{"formula": "PbGe3 (lead germanide)", "sg": "P-6m2, No. 187", "xc": "RPBE", "N(E) within ~0.2 eV of EF [states/eV per atom]": 0.180}